DFT results

α-BeBr2 was studied in PET-OMAD-S+D3(BJ) (machine-learned potential), where its formation energy per atom equals -1.2 eV per atom. Measurements on it find a formation enthalpy of -88.4 kcal/mol (298 K). Mo2 W1 (Fmmm) was studied in DFT (PBEsol), where its formation energy per atom equals 0.0 eV per atom.